Calculated properties

Calculations on a Hf atom (in C6H19HfN3; bonded to 3 N, and to 3 O of the surface) of reacted Hf(NMe2)4 (split into C6H19HfN3 (with H from the slab, on Hf and O) and C2H7N (with H from the slab, with no bond to the surface)) on hydroxylated (-111) surface of monoclinic HfO<sub>2</sub> (2.3 terminal OH/nm², 2.3 bridging OH/nm², 2.3 H<sub>2</sub>O/nm²) (coverage 0.76 × 10¹⁴ cm⁻²) with HSE06 ΔSCF on r2SCAN+rVV10 geometries (remark: its lab check passed, but had no case like this; other products may be lower; less sure for a transition metal in a compound) yield a core-level Hf 4f7/2 binding-energy shift (relative to the substrate's own line) of -0.01 eV.